At the LAK on r²SCAN geometries level, the metal atom (of those within 4 Å) whose 1s level changes most at an O vacancy (charge +2) in a-InGaO (In:Ga = 1:5) (remark: such values missed their lab check, which had only other elements; a learned potential made the glass; some sites aren't minima in HSE06; most sites include a lasting rearrangement of the glass) shows a size of the quadrupole coupling C_Q of ¹¹⁵In (mean over 6 sites where that is In) of 254 MHz, a size of the quadrupole coupling C_Q of ¹¹⁵In (lowest of 6 sites where that is In) of 164 MHz, a size of the quadrupole coupling C_Q of ¹¹⁵In (highest of 6 sites where that is In) of 366 MHz and a scatter (1σ) of the size of the quadrupole coupling C_Q of ¹¹⁵In (over 6 sites where that is In) of 86 MHz.